Simulation summary

* ZrSe2, two-dimensional crystal: r²SCAN VBM depth below vacuum 6.01 eV
* AlInO3 (P63/mmc): GGA-PBE GH 88.35 GPa, Young's modulus E in the Hill approximation 228.2 GPa, stiffness matrix element C11 281.0 GPa, stiffness matrix element C12 136.3 GPa, stiffness matrix element C13 127.9 GPa